{"formula": "hexagonal Zr2CdC", "sg": "No. 194", "xc": "SevenNet-0 (machine-learned potential)", "elastic constant C44 [GPa]": 33.22, "Poisson's ratio (Hill average)": 0.351, "longitudinal speed of sound in a polycrystal [km/s]": 4.893, "transverse speed of sound in a polycrystal [km/s]": 2.342, "elastic Debye temperature [K]": 296.6}
{"formula": "tetragonal AlPt", "sg": "No. 123", "xc": "HSE06", "density of states within about 0.4 eV of the Fermi level [states/eV per atom]": 0.272, "highest zone-centre vibration of the computed cell [cm⁻¹]": 278.3}
{"formula": "PtTe5", "sg": "P-1", "xc": "LDA", "computed band gap [eV]": 0.00}
{"formula": "cubic ZnPd2Cu", "sg": "No. 225", "case": "biaxial ε∥ = -1.6%, (110) plane", "xc": "PBEsol", "lowest optical phonon at the zone centre (negative if imaginary) [cm⁻¹]": 160.1}
{"formula": "tetragonal CoAuSn4", "sg": "No. 123", "xc": "HSE03", "density of states within about 0.2 eV of the Fermi level [states/eV per atom]": 0.466}
{"formula": "tetragonal Cd3IrAu2", "sg": "No. 123", "xc": "MACE-MPA-0 (machine-learned potential)", "remark": "doubtful: it relaxed to a cell whose proportions differ from the given one's by over 8%", "lowest optical phonon at the zone centre (negative if imaginary) [cm⁻¹]": 41.32}
{"formula": "tetragonal SrAg2Se2", "sg": "No. 139", "xc": "MS2", "mean electron effective mass [electron masses]": 0.13}
{"formula": "trigonal Y3IrAg2", "sg": "No. 164", "xc": "r²SCAN", "lattice constant a [Å]": 4.994, "lattice constant c [Å]": 6.174, "density [g/cm³]": 8.401, "mean distance to the nearest neighbour [Å]": 3.023}
{"formula": "rhombohedral YInS2", "sg": "No. 166", "xc": "PBEsol", "static dielectric constant": 33.0}
{"formula": "trigonal Ag3CuAl2", "sg": "No. 156", "xc": "PET-OMat-S (machine-learned potential)", "bulk modulus [GPa]": 92}
{"formula": "trigonal Ca2Ag3", "sg": "No. 164", "xc": "PBEsol", "bulk modulus [GPa]": 34}
{"formula": "orthorhombic InAl3N4", "sg": "No. 38", "case": "biaxial ε∥ = -1.5%, (001) plane", "xc": "HSE12", "computed band gap [eV]": 3.59}
{"formula": "HfCuSn", "sg": "P63mc", "case": "-2% uniaxial strain along [1-100]", "xc": "r2SCAN+SOC", "density of states within about 0.2 eV of the Fermi level [states/eV per atom]": 0.362}
{"formula": "TaMoSi", "sg": "Cmcm", "xc": "AM05", "density of states within about 0.2 eV of the Fermi level [states/eV per atom]": 0.503}
{"formula": "tetragonal ZrTi2Ag", "sg": "No. 123", "xc": "PBEsol", "density of states within about 0.2 eV of the Fermi level [states/eV per atom]": 0.901, "mean Fermi velocity [10⁵ m/s]": 2.383, "shear modulus (Hill average) [GPa]": 46.50, "Young's modulus (Hill average) [GPa]": 122.9, "elastic constant C11 [GPa]": 193.3, "elastic constant C12 [GPa]": 49.51}
{"formula": "tetragonal Rh2ZnGa", "sg": "No. 123", "xc": "PET-MAD-S 1.6 (machine-learned potential)", "lowest optical phonon at the zone centre (negative if imaginary) [cm⁻¹]": 120.7}